r²SCAN gives an O atom (neighbours Ga at 1.82 Å (which has 4 O), Ga at 1.88 Å (3 O), Zn at 2.18 Å (5 O); 2.97 Å from the defect) at an O vacancy holding one H (charge 0; as H on metal; the missing O was bonded to 3 Ga; nearest metals Ga at 1.5 Å, Ga at 1.8 Å, Ga at 2.1 Å, Ga at 3.2 Å and Ga at 3.7 Å) in amorphous Ga-Zn oxide (Ga:Zn = 5:1) (remark: a learned potential made the glass; this form is never the stable one in HSE06) a net s spin on the atom (in its PAW sphere) of 0.007 electrons and a net p spin on the atom (in its PAW sphere) of 0.054 electrons.
LAK on r²SCAN geometries gives an O atom (neighbours Ga at 1.85 Å (which has 4 O), Zn at 1.93 Å (3 O), Zn at 2.23 Å (4 O), In at 2.37 Å (5 O); 3.3 Å from the defect) at an O vacancy (charge +1; the missing O was bonded to 4 Zn; nearest metals Zn at 1.9 Å, Zn at 1.9 Å, Zn at 2.7 Å, Zn at 2.7 Å and Zn at 3.4 Å) in amorphous InGaZnO_x (In/Ga/Zn molar ratio 1/1/4) (remark: a learned potential made the glass; it may ionize in a larger cell; this form is never the stable one in HSE06) a net s spin on the atom (in its PAW sphere) of 0.004 electrons and a net p spin on the atom (in its PAW sphere) of 0.042 electrons.
LAK on r²SCAN geometries gives an In atom (neighbours O at 2.03, 2.10, 2.12 and 2.15 Å; nearest metal In at 3.04 Å; 2.24 Å from the defect) at an O vacancy (charge +1; the missing O was bonded to 4 In; nearest metals In at 1.8 Å, In at 2.1 Å, In at 2.2 Å, In at 2.6 Å and In at 3.6 Å) in amorphous InGaZnO_x (In/Ga/Zn molar ratio 4/1/1) (remark: a learned potential made the glass; this form is never the stable one in HSE06) a net s spin on the atom (in its PAW sphere) of 0.003 electrons, a net p spin on the atom (in its PAW sphere) of 0.005 electrons and a net d spin on the atom (in its PAW sphere) of 0.005 electrons.
LAK on r²SCAN geometries predicts that an O atom (neighbours Ga at 1.89 Å (which has 4 O), In at 2.20 Å (5 O), In at 2.27 Å (6 O), In at 2.34 Å (6 O); 3.32 Å from the defect) at an O vacancy holding one H (charge 0; as H on metal; the missing O was bonded to 1 In and 2 Ga; nearest metals Ga at 1.9 Å, In at 2.1 Å, Ga at 2.1 Å, Ga at 3.1 Å and Ga at 3.6 Å) in In-Ga-O in the amorphous phase (In:Ga at. ratio 1:5) (remark: a learned potential made the glass; this form is never the stable one in HSE06) has a net s spin on the atom (in its PAW sphere) of 0.006 electrons and a net p spin on the atom (in its PAW sphere) of 0.048 electrons.
LAK on r²SCAN geometries gives a Zn atom (neighbours O at 1.93, 1.95, 1.95 and 2.29 Å; H at 1.75 Å; nearest metal Ga at 2.88 Å; 1.75 Å from the defect) at interstitial H (charge 0; as H on metal; nearest metals Zn at 1.8 Å, Ga at 2.2 Å, In at 2.5 Å, Ga at 3.2 Å and Ga at 3.4 Å) in amorphous InGaZnO_x (In/Ga/Zn molar ratio 2/3/1) (remark: a learned potential made the glass; the structure isn't a minimum in HSE06; this form is never the stable one in HSE06) a net s spin on the atom (in its PAW sphere) of -0.009 electrons, a net p spin on the atom (in its PAW sphere) of -0.001 electrons and a net d spin on the atom (in its PAW sphere) of 0.050 electrons.
HSE06 on r²SCAN geometries predicts that an O atom (neighbours Zn at 1.97 Å (which has 4 O), In at 2.08 Å (6 O), In at 2.08 Å (5 O); 2.38 Å from the defect) at interstitial H (charge 0; as H on metal; nearest metals Zn at 1.7 Å, Zn at 1.7 Å, In at 3.0 Å, Ga at 3.3 Å and Zn at 3.7 Å) in amorphous InGaZnO_x (In/Ga/Zn molar ratio 5/1/6) (remark: a learned potential made the glass; the structure isn't a minimum in HSE06; this form is never the stable one in HSE06) has a net s spin on the atom (in its PAW sphere) of 0.006 electrons and a net p spin on the atom (in its PAW sphere) of 0.120 electrons.
HSE06 on r²SCAN geometries gives an In atom (neighbours O at 2.08, 2.15, 2.18, 2.24, 2.27 and 2.28 Å; nearest metal Ga at 3.01 Å; 4.54 Å from the defect) at an O vacancy (charge +1; the missing O was bonded to 1 Ga and 3 Zn; nearest metals Zn at 2.1 Å, Zn at 2.2 Å, Zn at 2.5 Å, Ga at 2.5 Å and Ga at 3.1 Å) in amorphous InGaZnO_x (In/Ga/Zn molar ratio 1/3/6) (remark: a learned potential made the glass; this form is never the stable one in HSE06) a net s spin on the atom (in its PAW sphere) of -0.001 electrons, a net p spin on the atom (in its PAW sphere) of -0.001 electrons and a net d spin on the atom (in its PAW sphere) of 0.000 electrons.
LAK on r²SCAN geometries predicts that a Ga atom (neighbours O at 1.83, 1.84 and 1.88 Å; nearest metal Ga at 3.16 Å; 1.89 Å from the defect) with the most spin in its sphere at an O vacancy (charge +1; the missing O was bonded to 2 In, 1 Ga and 1 Zn; nearest metals Ga at 1.9 Å, In at 2.4 Å, In at 2.5 Å, Zn at 2.5 Å and In at 3.6 Å) in amorphous InGaZnO_x (In/Ga/Zn molar ratio 3/1/1) (remark: a learned potential made the glass; it may ionize in a larger cell; this form is never the stable one in HSE06) has a net s spin on the atom (in its PAW sphere) of 0.082 electrons, a net p spin on the atom (in its PAW sphere) of 0.075 electrons and a net d spin on the atom (in its PAW sphere) of 0.007 electrons.
HSE06 on r²SCAN geometries gives an O atom (neighbours Zn at 1.96 Å (which has 4 O), Zn at 1.97 Å (4 O), Zn at 2.00 Å (5 O), Zn at 2.03 Å (5 O); 2.54 Å from the defect) at interstitial H (charge 0; as H on metal; nearest metals Zn at 1.8 Å, Zn at 2.4 Å, Zn at 2.4 Å, Zn at 2.7 Å and Zn at 3.1 Å) in amorphous InGaZnO_x (In/Ga/Zn molar ratio 1/1/2) (remark: a learned potential made the glass; this form is never the stable one in HSE06) a net s spin on the atom (in its PAW sphere) of 0.004 electrons and a net p spin on the atom (in its PAW sphere) of 0.069 electrons.
r²SCAN predicts that an O atom (neighbours Ga at 1.84 Å (which has 4 O), In at 2.20 Å (5 O), In at 2.54 Å (6 O), In at 2.59 Å (5 O); 2.28 Å from the defect) at an O vacancy (charge +1; the missing O was bonded to 3 In and 1 Ga; nearest metals In at 1.9 Å, In at 2.1 Å, Ga at 2.2 Å, In at 2.7 Å and Ga at 3.3 Å) in In-Ga-O in the amorphous phase (In:Ga at. ratio 2:1) (remark: a learned potential made the glass; this form is never the stable one in HSE06) has a net s spin on the atom (in its PAW sphere) of 0.005 electrons and a net p spin on the atom (in its PAW sphere) of 0.052 electrons.
LAK on r²SCAN geometries predicts that an O atom (neighbours In at 2.09 Å (which has 5 O), Ga at 2.11 Å (5 O), In at 2.28 Å (5 O), In at 2.31 Å (6 O); 2.58 Å from the defect) at an O vacancy (charge +1; the missing O was bonded to 3 In and 1 Ga; nearest metals In at 1.9 Å, In at 2.0 Å, Ga at 2.4 Å, In at 2.8 Å and Zn at 3.3 Å) in amorphous InGaZnO_x (In/Ga/Zn molar ratio 2/1/1) (remark: a learned potential made the glass; it may ionize in a larger cell; this form is never the stable one in HSE06) has a net s spin on the atom (in its PAW sphere) of 0.008 electrons and a net p spin on the atom (in its PAW sphere) of 0.049 electrons.
LAK on r²SCAN geometries predicts that a Zn atom (neighbours O at 1.90, 1.97, 2.04 and 2.15 Å; H at 1.72 Å; nearest metal Zn at 2.76 Å; 1.72 Å from the defect) at interstitial H (charge 0; as H on metal; nearest metals Zn at 1.7 Å, In at 2.4 Å, Zn at 3.0 Å, In at 3.2 Å and Zn at 3.2 Å) in amorphous InGaZnO_x (In/Ga/Zn molar ratio 4/2/3) (remark: a learned potential made the glass; the structure isn't a minimum in HSE06; this form is never the stable one in HSE06) has a net s spin on the atom (in its PAW sphere) of -0.019 electrons, a net p spin on the atom (in its PAW sphere) of -0.004 electrons and a net d spin on the atom (in its PAW sphere) of 0.107 electrons.
HSE06 on r²SCAN geometries predicts that an In atom (neighbours O at 2.10, 2.11, 2.13, 2.17 and 2.21 Å; nearest metal Zn at 3.16 Å; 5.15 Å from the defect) at an O vacancy holding one H (charge 0; as H on metal; the missing O was bonded to 1 In, 1 Ga and 1 Zn; nearest metals In at 1.9 Å, Zn at 2.0 Å, Ga at 2.3 Å, In at 2.8 Å and In at 3.5 Å) in amorphous InGaZnO₄ (remark: a learned potential made the glass; it may ionize in a larger cell; this form is never the stable one in HSE06) has a net s spin on the atom (in its PAW sphere) of 0.006 electrons, a net p spin on the atom (in its PAW sphere) of 0.001 electrons and a net d spin on the atom (in its PAW sphere) of 0.001 electrons.
r²SCAN gives an In atom (neighbours O at 2.07, 2.11, 2.15, 2.19, 2.28 and 2.54 Å; nearest metal Ga at 3.12 Å; 5.23 Å from the defect) at an O vacancy (charge +1; the missing O was bonded to 3 In; nearest metals In at 2.1 Å, In at 2.3 Å, In at 3.0 Å, Zn at 3.4 Å and Zn at 3.4 Å) in amorphous InGaZnO_x (In/Ga/Zn molar ratio 3/1/2) (remark: a learned potential made the glass; it may ionize in a larger cell; this form is never the stable one in HSE06) a net s spin on the atom (in its PAW sphere) of 0.003 electrons, a net p spin on the atom (in its PAW sphere) of 0.000 electrons and a net d spin on the atom (in its PAW sphere) of 0.000 electrons.
LAK on r²SCAN geometries gives a Ga atom (neighbours O at 1.81, 1.85, 1.85 and 1.87 Å; nearest metal Ga at 2.90 Å; 4.75 Å from the defect) at an O vacancy holding one H (charge 0; as H on metal; the missing O was bonded to 3 Ga; nearest metals Ga at 1.7 Å, Ga at 1.8 Å, Ga at 2.1 Å, Ga at 3.4 Å and Ga at 3.4 Å) in amorphous Ga₂O₃ (remark: a learned potential made the glass; this form is never the stable one in HSE06) a net s spin on the atom (in its PAW sphere) of 0.002 electrons, a net p spin on the atom (in its PAW sphere) of 0.003 electrons and a net d spin on the atom (in its PAW sphere) of 0.001 electrons.
r²SCAN predicts that a Zn atom (neighbours O at 1.90, 1.99 and 2.06 Å; nearest metal Zn at 2.73 Å; 1.7 Å from the defect) with the most spin in its sphere at an O vacancy (charge +1; the missing O was bonded to 1 Ga and 2 Zn; nearest metals Zn at 1.7 Å, Zn at 1.8 Å, Ga at 2.5 Å, Zn at 2.7 Å and Zn at 2.8 Å) in Ga-Zn-O in the amorphous phase (Ga:Zn at. ratio 1:5) (remark: a learned potential made the glass; this form is never the stable one in HSE06) has a net s spin on the atom (in its PAW sphere) of 0.071 electrons, a net p spin on the atom (in its PAW sphere) of 0.066 electrons and a net d spin on the atom (in its PAW sphere) of 0.003 electrons.
LAK on r²SCAN geometries predicts that a Ga atom (neighbours O at 1.86, 1.88, 2.14, 2.14 and 2.33 Å; nearest metal Ga at 2.68 Å; 3.41 Å from the defect) at an O vacancy holding one H (charge 0; as H on metal; the missing O was bonded to 2 Ga; nearest metals Ga at 1.8 Å, Ga at 2.5 Å, Zn at 2.7 Å, Ga at 2.8 Å and Zn at 3.0 Å) in amorphous In-Ga-Zn oxide (In:Ga:Zn = 1:4:1) (remark: a learned potential made the glass; this form is never the stable one in HSE06) has a net s spin on the atom (in its PAW sphere) of 0.028 electrons, a net p spin on the atom (in its PAW sphere) of 0.026 electrons and a net d spin on the atom (in its PAW sphere) of 0.014 electrons.
HSE06 on r²SCAN geometries predicts that an In atom (neighbours O at 2.15, 2.15, 2.15 and 2.31 Å; H at 2.19 Å; nearest metal Ga at 2.89 Å; 1.83 Å from the defect) at an O vacancy holding one H (charge 0; as H on metal; the missing O was bonded to 1 In, 2 Ga and 1 Zn; nearest metals In at 1.8 Å, Ga at 2.0 Å, Zn at 2.2 Å, Ga at 2.5 Å and Ga at 3.5 Å) in amorphous InGaZnO_x (In/Ga/Zn molar ratio 3/2/1) (remark: a learned potential made the glass; it may ionize in a larger cell; this form is never the stable one in HSE06) has a net s spin on the atom (in its PAW sphere) of 0.050 electrons, a net p spin on the atom (in its PAW sphere) of 0.033 electrons and a net d spin on the atom (in its PAW sphere) of 0.011 electrons.
r²SCAN predicts that an In atom (neighbours O at 2.07, 2.08, 2.12, 2.14 and 2.39 Å; nearest metal Ga at 3.14 Å; 5.3 Å from the defect) at an O vacancy (charge +1; the missing O was bonded to 1 In and 2 Ga; nearest metals Ga at 1.7 Å, In at 1.9 Å, Ga at 2.3 Å, In at 2.7 Å and Ga at 3.5 Å) in In-Ga-O in the amorphous phase (In:Ga at. ratio 1:2) (remark: a learned potential made the glass; this form is never the stable one in HSE06) has a net s spin on the atom (in its PAW sphere) of 0.002 electrons, a net p spin on the atom (in its PAW sphere) of 0.001 electrons and a net d spin on the atom (in its PAW sphere) of 0.000 electrons.
HSE06 on r²SCAN geometries gives a Zn atom (neighbours O at 1.97, 2.02, 2.03 and 2.10 Å; H at 1.67 Å; nearest metal Zn at 2.73 Å; 1.67 Å from the defect) at interstitial H (charge 0; as H on metal; nearest metals Zn at 1.7 Å, Zn at 1.7 Å, Zn at 2.5 Å, Zn at 2.9 Å and Zn at 3.0 Å) in In-Zn-O in the amorphous phase (In:Zn at. ratio 1:5) (remark: a learned potential made the glass; the structure isn't a minimum in HSE06; this form is never the stable one in HSE06) a net s spin on the atom (in its PAW sphere) of -0.009 electrons, a net p spin on the atom (in its PAW sphere) of 0.017 electrons and a net d spin on the atom (in its PAW sphere) of 0.068 electrons.
r²SCAN predicts that an O atom (neighbours Ga at 1.83 Å (which has 4 O), Ga at 1.83 Å (4 O), Zn at 2.07 Å (4 O); 2.55 Å from the defect) at an O vacancy (charge +1; the missing O was bonded to 2 Ga and 2 Zn; nearest metals Ga at 2.2 Å, Ga at 2.3 Å, Zn at 2.4 Å, Zn at 2.6 Å and Ga at 3.5 Å) in amorphous Ga-Zn oxide (Ga:Zn = 2:1) (remark: a learned potential made the glass; this form is never the stable one in HSE06) has a net s spin on the atom (in its PAW sphere) of 0.004 electrons and a net p spin on the atom (in its PAW sphere) of 0.037 electrons.
HSE06 on r²SCAN geometries gives a Zn atom (neighbours O at 1.91, 1.94, 1.96 and 2.00 Å; H at 1.98 Å; nearest metal Zn at 2.91 Å; 1.98 Å from the defect) at interstitial H (charge 0; as H on metal; nearest metals Zn at 1.8 Å, Zn at 1.8 Å, Zn at 2.0 Å, Zn at 2.6 Å and Ga at 2.8 Å) in Ga-Zn-O in the amorphous phase (Ga:Zn at. ratio 1:2) (remark: a learned potential made the glass; the structure isn't a minimum in HSE06; this form is never the stable one in HSE06) a net s spin on the atom (in its PAW sphere) of -0.008 electrons, a net p spin on the atom (in its PAW sphere) of -0.006 electrons and a net d spin on the atom (in its PAW sphere) of 0.044 electrons.
LAK on r²SCAN geometries gives a Ga atom (neighbours O at 1.87, 1.88 and 1.89 Å; nearest metal Zn at 2.69 Å; 1.77 Å from the defect) with the most spin in its sphere at an O vacancy (charge +1; the missing O was bonded to 2 Ga and 2 Zn; nearest metals Zn at 1.4 Å, Ga at 1.8 Å, Zn at 2.3 Å, Ga at 2.3 Å and Ga at 3.4 Å) in amorphous InGaZnO_x (In/Ga/Zn molar ratio 1/3/2) (remark: a learned potential made the glass; this form is never the stable one in HSE06) a net s spin on the atom (in its PAW sphere) of 0.122 electrons, a net p spin on the atom (in its PAW sphere) of 0.114 electrons and a net d spin on the atom (in its PAW sphere) of 0.006 electrons.
LAK on r²SCAN geometries predicts that a Zn atom (neighbours O at 1.94, 1.97, 2.01 and 2.07 Å; nearest metal Ga at 2.94 Å; 2.45 Å from the defect) at interstitial H (charge 0; as H on metal; nearest metals Zn at 1.7 Å, Zn at 2.4 Å, Ga at 2.6 Å, Zn at 2.9 Å and Ga at 3.0 Å) in amorphous Ga-Zn oxide (Ga:Zn = 1:1) (remark: a learned potential made the glass; this form is never the stable one in HSE06) has a net s spin on the atom (in its PAW sphere) of -0.002 electrons, a net p spin on the atom (in its PAW sphere) of -0.001 electrons and a net d spin on the atom (in its PAW sphere) of 0.009 electrons.
LAK on r²SCAN geometries predicts that an In atom (neighbours O at 2.07, 2.13, 2.14, 2.16 and 2.31 Å; nearest metal Zn at 3.04 Å; 4.37 Å from the defect) at an O vacancy (charge +1; the missing O was bonded to 3 Zn; nearest metals Zn at 1.7 Å, Zn at 1.8 Å, Zn at 2.1 Å, Zn at 2.9 Å and Zn at 3.2 Å) in In-Zn-O in the amorphous phase (In:Zn at. ratio 1:2) (remark: a learned potential made the glass; it may ionize in a larger cell; this form is never the stable one in HSE06) has a net s spin on the atom (in its PAW sphere) of 0.002 electrons, a net p spin on the atom (in its PAW sphere) of 0.000 electrons and a net d spin on the atom (in its PAW sphere) of 0.000 electrons.
r²SCAN predicts that an In atom (neighbours O at 2.08, 2.11, 2.12 and 2.18 Å; H at 2.04 Å; nearest metal Zn at 2.97 Å; 2.04 Å from the defect) at interstitial H (charge 0; as H on metal; nearest metals Zn at 1.7 Å, In at 2.0 Å, Zn at 3.1 Å, In at 3.2 Å and Ga at 3.3 Å) in amorphous InGaZnO_x (In/Ga/Zn molar ratio 2/1/2) (remark: a learned potential made the glass; the structure isn't a minimum in HSE06; this form is never the stable one in HSE06) has a net s spin on the atom (in its PAW sphere) of -0.004 electrons, a net p spin on the atom (in its PAW sphere) of 0.005 electrons and a net d spin on the atom (in its PAW sphere) of 0.015 electrons.
LAK on r²SCAN geometries predicts that an In atom (neighbours O at 2.10, 2.10, 2.12, 2.21 and 2.27 Å; nearest metal Zn at 3.26 Å; 2.6 Å from the defect) at an O vacancy (charge +1; the missing O was bonded to 2 In and 2 Zn; nearest metals In at 1.8 Å, Zn at 2.3 Å, In at 2.6 Å, Zn at 3.2 Å and Zn at 3.3 Å) in In-Zn-O in the amorphous phase (In:Zn at. ratio 1:3) (remark: a learned potential made the glass; it may ionize in a larger cell; this form is never the stable one in HSE06) has a net s spin on the atom (in its PAW sphere) of 0.001 electrons, a net p spin on the atom (in its PAW sphere) of 0.001 electrons and a net d spin on the atom (in its PAW sphere) of 0.004 electrons.